Simulation summary

Within DFT-PBE, Zr<sub>2</sub>Ga<sub>7</sub>Ge (Imm2) (treated as non-magnetic) is found to have a shear modulus of 42 GPa and a Young's modulus of 109 GPa.
Ni5V2O10F2 (P-1) was studied in r2SCAN+rVV10, where its theoretical least direct gap equals 0.28 eV.
Within r2SCAN+rVV10, ordered Cs<sub>0.5</sub>K<sub>0.5</sub>PdF<sub>3</sub> (Fm-3m) is found to have a density of 5.22 g/cm³, an energy above competing phases of 4 meV/atom and a cohesive energy of 3.75 eV/atom.
Ge7Te2I10 (P-3m1) was studied in hybrid DFT (HSE06), where its theoretical band gap equals 0.7 eV.
MgCd<sub>2</sub>S<sub>3</sub> (P-3m1) was studied in r2SCAN+rVV10, where its shear modulus equals 44.3 GPa and its Young's modulus equals 113 GPa.
Within DFT (r2SCAN), NiIrBe<sub>2</sub> (Fm-3m) is found to have an energy of formation of -0.6 eV per atom.
Within DFT-PBE, Bi3O4Cl (C2/c) is found to have a net moment of 0.0 μB per atom.
A (111) slab of NbNiB (Cmcm) was studied in RPBE, where its adsorption energy of O by RPBE equals -1.59 eV.
VCoB<sub>3</sub> (Cmcm) was studied in DFT (r2SCAN), where its density equals 6.14 g/cm³, its energy above competing phases equals -4 meV/atom, its cohesive energy equals 6.19 eV/atom and its states at Fermi level equals 0.34 per eV per atom.
Sr<sub>2</sub>BN<sub>2</sub>F (Pnma) was studied in DFT (r2SCAN), where its density equals 3.94 g/cm³, its energy above competing phases equals -18 meV/atom and its cohesive energy equals 5.42 eV/atom. Experiment gives Sr2BN2F (orthorhombic) a density of 3.933 g/cm³ (X-ray density).
Within DFT (r2SCAN), CaPbF<sub>4</sub> (I4<sub>1</sub>/amd) is found to have a bulk modulus of 82 GPa.
RuSi<sub>2</sub>BP<sub>5</sub> (P1) was studied in DFT-PBE, where its cohesive energy equals 4.76 eV/atom.
TiNi (I4/mmm) was studied in DFT (r2SCAN), where its largest atomic moment equals 0.95 μB, its magnetisation equals 0.00 T, its size of the spin polarisation at Fermi level equals 0.0 % and its lead of parallel spins over the best other order equals -17 meV per magnetic atom.
Na<sub>2</sub>CdS<sub>2</sub> (Iba2) was studied in DFT (r2SCAN), where its net moment equals 0.0 μB per atom.
Within DFT (r2SCAN), AgHgSbS<sub>3</sub> (Cmc2<sub>1</sub>) is found to have an energy of formation of -0.2 eV per atom.
Within DFT (r2SCAN), UWB<sub>4</sub> (Cmmm) is found to have a net moment of 0.0 μB per atom.
Within DFT-PBE, Ac<sub>4</sub>Pd<sub>5</sub>Bi (R-3m) is found to have a volume of 27 Å³ per atom.
europium carbodiimide (EuCN<sub>2</sub>) (Pnnm) was studied in r2SCAN+rVV10, where its volume equals 15 Å³ per atom.
CaVF<sub>5</sub> (C2/c) was studied in DFT-PBE, where its net moment equals 0.0 μB per atom.
spinel Lu<sub>2</sub>FeS<sub>4</sub> was studied in DFT (r2SCAN), where its density equals 5.63 g/cm³, its energy above competing phases equals 49 meV/atom and its cohesive energy equals 5.36 eV/atom.
Be<sub>3</sub>SiB<sub>2</sub> (I-42d) was studied in DFT-PBE, where its energy of formation equals 0.0 eV per atom.
Within DFT (r2SCAN), BaReO<sub>3</sub> (C2/m) (treated as non-magnetic) is found to have an energy of formation of -2.4 eV per atom.
BaLa(BO3)(CO3) (P21/m) was studied in DFT (r2SCAN), where its volume equals 14 Å³ per atom.
Within r2SCAN with spin-orbit coupling, lithium hexafluorosilicate (Li<sub>2</sub>SiF<sub>6</sub>) (P312) is found to have a spin splitting at the valence edge in r2SCAN of 2 meV, a spin splitting at the conduction edge in r2SCAN of 0.000 meV, a Rashba coefficient of the conduction edge in r2SCAN of 0.00 eV Å and a valley splitting of the valence edge in r2SCAN of 2 meV.